| Crystal | Space group | System | Method | Result |
|---|---|---|---|---|
| InGa₂N₃ | #8 | ε_biax = -1% in the (100) plane | GFN1-xTB (tight binding) | energy relative to the unstrained cell 1.312 meV/atom; mean in-plane stress, positive in tension -1.492 GPa |
| tistarite (Ti₂O₃) | - | +1% uniaxial deformation along [0001] | MACE-MPA-0 (machine-learned potential) | energy relative to the unstrained cell 0.449 meV/atom; uniaxial stress, positive in tension 1.381 GPa |
| coesite (SiO₂) | - | ε_biax = -3% in the (001) plane | Vashishta (force field) | energy relative to the unstrained cell 6.477 meV/atom; mean in-plane stress, positive in tension -3.035 GPa |
| Si3C2Sn | P3m1 | +1.2% biaxial strain in the (0001) plane | PET-OMat-S (machine-learned potential) | energy relative to the unstrained cell 2.818 meV/atom; mean in-plane stress, positive in tension 2.344 GPa |
| Zn₃InGaO₆ | #160 | uniaxial [0001] strain of +3%, laterally clamped | MACE-MPA-0 (machine-learned potential) | energy relative to the unstrained cell 7.490 meV/atom; uniaxial stress, positive in tension 6.350 GPa |
| Fe₃Co₂Ni | #123 | ε_biax = -1% in the (100) plane | MACE-MPA-0 (machine-learned potential) | energy relative to the unstrained cell 1.199 meV/atom; mean in-plane stress, positive in tension -1.575 GPa |
| monoclinic Cu₂GeS₃ | #9 | ε_biax = +2% in the (001) plane | CHGNet 0.3.0 (machine-learned potential) | energy relative to the unstrained cell 2.342 meV/atom; mean in-plane stress, positive in tension 1.124 GPa |
| W2MoGeSi5 | Fmm2 | +2.4% biaxial strain in the (001) plane, other dimensions held | LDA | energy relative to the unstrained cell 24.85 meV/atom; mean in-plane stress, positive in tension 11.86 GPa |
| Fe₃CoPtNi | #156 | (0001) in-plane biaxial strain of -2.25%, no out-of-plane cell relaxation | PET-OMat-S (machine-learned potential) | energy relative to the unstrained cell 16.97 meV/atom; mean in-plane stress, positive in tension -10.32 GPa |
| matlockite-type BaFBr | - | +1.2% uniaxial deformation along [110] | PBE | energy relative to the unstrained cell 0.569 meV/atom; uniaxial stress, positive in tension 0.578 GPa |
| 33R-SiC | R3m | -2% uniaxial strain along [1-100] | PET-OMat-S (machine-learned potential) | energy relative to the unstrained cell 6.032 meV/atom; uniaxial stress, positive in tension -9.275 GPa |
| Ge3Si3N8 | Imm2 | +0.75% biaxial strain in the (100) plane | MACE-MPA-0 (machine-learned potential) | energy relative to the unstrained cell 2.039 meV/atom; mean in-plane stress, positive in tension 4.598 GPa |